Calculated properties

## CoSi2 (I4/mmm), Ge substituting for Si, under +1% of biaxial strain in the (001) plane, 1 in 16
PBE results
remark: doubtful: it includes the strain energy of another functional's geometry
substitution energy E_sub: 0.69 eV

## theta-tantalum nitride, (11-20) face, 5.9 Å film
PBE results
surface energy γ: 3.02 J/m2

## Ge2SiC (P3m1), Mn substitutional on Si (Mn_Si) (next to 4 C), 1 in 8
MACE-MPA-0 (machine-learned potential) results
substitution energy E_sub: 1.51 eV

## CuNiTe2 (P-3m1)
PET-OMat-S (machine-learned potential) results
remark: without LO-TO splitting
highest-frequency Γ mode without LO–TO splitting: 170 cm-1